formula; system; functional; remark; solution energy (taking up rutile GeO2 and giving off monoclinic HfO2) [eV per Ge]
free-standing (101) slab of tetragonal (P42/nmc) Hf0.5Zr0.5O2 with 6 cation layers; indexed on a 3.6 × 3.6 × 5.2 Å cell, Hf and Zr in alternate planes, with 2 H2O taken up on each face, doped with 1 Ge for Hf per 45 Å² cell, dopants in the outermost cation layer at the face with the higher vacuum level before doping; LDA on r2SCAN+rVV10 geometries; not checked against measurements; -0.017